Crystal  System  Method  Remark  Distance from C to the nearest Zr [Å]
single C-for-Zr substitution 1.1 Å under the terminating Si plane of ZrSi2(021)  axes c < a < b, C relaxes off the site  rev-vdW-DF2  metastable, as a structure with a displaced host atom lies lower  2.26